- Au2SnBi [R-3m]: DFT (r2SCAN) calculated E_g 0.00 eV